Calculated properties

When Ho2Cr2O7 [I4_1/a] is calculated with PBE+U (remark: 4f levels left out), the computed gap between occupied and unoccupied bands at the sampled k-points (may overestimate the band gap, reported as 0 below 0.1 eV) is 0.91 eV.
We ran PBE on V5BGe3 [P6_3/mcm] and found that its computed gap between occupied and unoccupied bands at the sampled k-points (may overestimate the band gap, reported as 0 below 0.1 eV) is 0.00 eV.
We ran PBE on LaNiAl [Pnma] and found that its computed gap between occupied and unoccupied bands at the sampled k-points (may overestimate the band gap, reported as 0 below 0.1 eV) is 0.00 eV.
When MnZnSnO4 [Pnma] is calculated with PBE+U, the computed gap between occupied and unoccupied bands at the sampled k-points (may overestimate the band gap, reported as 0 below 0.1 eV) is 0.30 eV.
When K6CoO4 [P6_3mc] is calculated with PBE+U, the computed gap between occupied and unoccupied bands at the sampled k-points (may overestimate the band gap, reported as 0 below 0.1 eV) is 0.98 eV.
We ran r²SCAN on Cs2V4O9 [P42/m] and found that its computed gap between occupied and unoccupied bands at the sampled k-points (may overestimate the band gap, reported as 0 below 0.1 eV) is 1.30 eV.
We ran PBE on Ta4CoP [P4/mcc] and found that its computed gap between occupied and unoccupied bands at the sampled k-points (may overestimate the band gap, reported as 0 below 0.1 eV) is 0.00 eV.
When Li2Cr2TeO6 [C2/m] is calculated with r²SCAN, the computed gap between occupied and unoccupied bands at the sampled k-points (may overestimate the band gap, reported as 0 below 0.1 eV) is 0.62 eV.
We ran r²SCAN on NaCrP2O7 [P2_1] and found that its computed gap between occupied and unoccupied bands at the sampled k-points (may overestimate the band gap, reported as 0 below 0.1 eV) is 2.47 eV.
When Gd3MnFeC6 [P6_3/m] is calculated with PBE+U, the computed gap between occupied and unoccupied bands at the sampled k-points (may overestimate the band gap, reported as 0 below 0.1 eV) is 0.00 eV.
When Ca3FeCoO6 [R-3c] is calculated with r²SCAN, the computed gap between occupied and unoccupied bands at the sampled k-points (may overestimate the band gap, reported as 0 below 0.1 eV) is 0.00 eV.
We ran PBE+U on RbCrV2O7 [P2/c] and found that its computed gap between occupied and unoccupied bands at the sampled k-points (may overestimate the band gap, reported as 0 below 0.1 eV) is 2.19 eV.
We ran r²SCAN on Tl2CoAlF7 [Imma] and found that its computed gap between occupied and unoccupied bands at the sampled k-points (may overestimate the band gap, reported as 0 below 0.1 eV) is 1.96 eV.
We ran PBE+U on AgCr11O17 [R3m] and found that its computed gap between occupied and unoccupied bands at the sampled k-points (may overestimate the band gap, reported as 0 below 0.1 eV) is 0.00 eV.
We ran PBE+U on Sr3VRu2O9 [P63/mmc] and found that its computed gap between occupied and unoccupied bands at the sampled k-points (may overestimate the band gap, reported as 0 below 0.1 eV) is 0.00 eV.
When V2AgF8 [P2_1/c] is calculated with r²SCAN, the computed gap between occupied and unoccupied bands at the sampled k-points (may overestimate the band gap, reported as 0 below 0.1 eV) is 0.00 eV.